NbPd₂ (Cmcm, orthorhombic) by rSCAN (remark: doubtful: it includes the strain energy of another functional's geometry) → formation energy -0.39 eV per atom